Calculated properties

BaPo (Fm-3m) by DFT (r2SCAN) → volume 46.7 Å3/atom
Tb7CoI12 (R-3) by r²SCAN+rVV10 → shear elastic modulus 15 GPa, Young's modulus of elasticity 36 GPa
tetragonal MoO2 by r²SCAN+U → magnetic moment 0.67 Bohr magnetons per atom
GaInCdO4 (Cmcm) by hybrid DFT (HSE06) → computed energy band gap 2.34 eV
Ga2CoFe5 (P-4m2) by DFT (r2SCAN) → maximum local magnetic moment 2.74 Bohr magnetons, saturation magnetic polarisation Js 1.72 T, magnitude of the spin polarisation of the Fermi-level density of states 48 %, ferromagnetic stabilization energy relative to the lowest competing magnetic order 89 meV per magnetic atom
Au2Mg4Ca(201) (P42/mnm) by DFT (r2SCAN) → specific surface energy 0.88 J/m²
Fe3Mn3Si2 (R3m) by DFT (r2SCAN) → ρ_calc 6.77 g/cm^3, E_compound − E_competing phases 73 meV per atom, cohesive energy 4.32 eV/atom, N(EF) 0.50 per eV per atom
YCrO3 (Pnma) by r²SCAN+rVV10 → magnetic moment 0.00 Bohr magnetons per atom
TiHoGe(001) (P4/nmm) by DFT (r2SCAN) → work function Φ 2.79 eV
MgBeSn2P4 (I-4), (114) surface by r²SCAN+rVV10 (remark: may be polar) → specific surface energy 1.04 J/m²
TiN4O12 (P21/c) by an optimally tuned hybrid (PBE-based) → computed direct–fundamental bandgap difference (optimally tuned hybrid functional) 0.04 eV, tuned fraction of short-range exact exchange 33.4 %, WF spread Ω for the orbital used to tune the hybrid 1.45 Å²
V2AuSe4 (Cm) by r²SCAN+rVV10 (remark: the magnetic order is undecided) → magnetic moment 0.00 Bohr magnetons per atom